First-principles data

ScCdInO4 (Imma); r²SCAN; calculated band gap 2.3 eV